Ir1 Li1 Ni1 O4 [Imma] | r2SCAN+U | average volume per atom 11 A^3/atom
Cr1 K2 Se2 [Immm] | r²SCAN | average volume per atom 28 A^3/atom
Al1 Sc2 Si1 [Fm-3m] | GGA-PBE | total magnetic moment per atom 0.0 Bohr magnetons per atom
Cl6 Pd1 Pt2 [P-1] | HSE | calculated smallest direct gap 2.04 eV
Ag1 C2 F2 K4 O6 [Cmce] | r²SCAN | average volume per atom 16 A^3/atom
CrNpO6 [P42/m] | r2SCAN+U (remark: the magnetic order is undecided) | total magnetic moment per atom 0.0 Bohr magnetons per atom
B2 K2 Mn1 O6 [R-3m] | r²SCAN | maximum magnetic moment on an individual atom 2.46 μ_B | magnetization 0.00 T | magnetic energy difference ΔE = E_other − EFM (lowest-energy other order) -18 meV per magnetic atom
Na2FeGeS4 [I-42m] | HSE | calculated smallest direct gap 2.88 eV